Within r²SCAN, Ti at the Σ5 symmetric tilt grain boundary on the (310) plane with [001] tilt axis in fcc Ir (substitutional at the most open Ir site, one solute per 0.94 nm²) (remark: this method missed its lab check) is found to have a segregation energy from a substitutional site in bulk Ir (negative if bound) of -0.03 eV.
orthorhombic LaAu (Pnma, #62) (r2SCAN-relaxed structure, b < c < a) was studied in LAK, where its mean Fermi velocity equals 3.80 ×10⁵ m/s.
An O atom (bonded to O and Si of the surface) of adsorbed atomic O on amorphous SiO2 after drying, with 1.4 free OH/nm² and exposed, strained Si centers (areal coverage of 0.69 per square nanometer) was studied in r²SCAN+rVV10 (remark: one small patch, and a learned potential made the glass; the surface is metastable, as it has a lower form; a bond of the surface opens), where its bond length O-O (to the surface) equals 1.49 Å, its bond length O-Si (to the surface) equals 1.67 Å and its height above the adsorbate-free surface's top heavy atom equals -0.1 Å.
The reaction SiH3CH3(g) + H* → SiH2CH3* + H2(g) (exchange with a surface group; the two bonds swap partners) at a surface Ge atom next to Ge on H-terminated Si(001)-(2×1) (simulation cell of area 2.36 nm²) was studied in r²SCAN+rVV10 (remark: its k-points omit Γ, so the gap may be too wide), where its lowest unoccupied level of the slab (after the step, with any gaseous product gone, relative to vacuum) equals -3.26 eV.
Within r²SCAN, an O atom (bonded to 2 In, 1 Ga and 1 Zn; 3.93 Å from the defect) at interstitial H (charge -1; as a hydroxyl; nearest metals Ga at 2.2 Å, Zn at 2.2 Å, Ga at 2.5 Å, Zn at 2.6 Å and In at 3.1 Å) in amorphous indium gallium zinc oxide with an atomic ratio of In:Ga:Zn = 4:2:3 (remark: not checked against measurements; a learned potential made the glass; metals trap two of the electrons, and in HSE06 such forms are almost never as stable as charge +1; includes a lasting rearrangement of the glass; without the cell's charged background, about 0.2 eV higher per unit of positive charge; with the core hole its sign may differ) is found to have an initial-state O 1s binding-energy shift (relative to its element's mean in the defect-free film) of 0.15 eV and an initial-state O 1s binding-energy shift (relative to the same atom without the defect) of -0.12 eV.
The Vac_Ru–Nb_Ru center in hcp elemental ruthenium (P63/mmc, #194) (ground-state configuration along the migration path) was studied in GGA-PBEsol (remark: a rival form or path lies close; this method missed its lab check), where its lowest principal value of the elastic dipole (positive if it expands the crystal) equals -3.6 eV, its middle principal value of the elastic dipole (positive if it expands the crystal) equals -1.5 eV and its highest principal value of the elastic dipole (positive if it expands the crystal) equals 2.2 eV.
Within ωB97M-V//r²SCAN+rVV10, the reaction Hf* + 4 F* + 3 SiH4(g) → Hf vacancy + HfH3F(g) + 3 SiH3F(g) at a top Hf atom (originally bonded to 6 F) on HfF4(100) (1.52 nm² cell) (remark: r2SCAN+rVV10 missed its lab check on which materials etch) is found to have an overall reaction energy per atom removed of 6.91 eV.
Within HSE06 + Boltzmann transport with a constant mean free path, orthorhombic BaAl2Si2 (Cmcm, #63) (geometry optimized at the r²SCAN level, axis convention a < c < b) (remark: not checked against measurements) is found to have a transverse orbital magnetoresistance Δρ/ρ (averaged over three axes, with field times mean free path at 100 T nm) of 3.3 %, a transverse orbital magnetoresistance Δρ/ρ (averaged over three axes, with field times mean free path at 1000 T nm) of 96 %, a longitudinal orbital magnetoresistance Δρ/ρ (averaged over three axes, with field times mean free path at 100 T nm) of 1.2 % and a longitudinal orbital magnetoresistance Δρ/ρ (averaged over three axes, with field times mean free path at 1000 T nm) of 13 %.